Q: What does RPBE//rev-vdW-DF2 give for the reaction H2* → 2 H* on Si-terminated CoSi2(111) precovered with 16.1 Si per nm² (simulation cell of 1.12 nm² in the surface plane) (remark: the clean surface was searched harder than the layer; the clean surface's value is doubtful; it binds differently on the clean surface)?
A: The coverage-induced shift of the transition-state energy from its clean-surface value, both relative to the gas phase is 0.23 eV.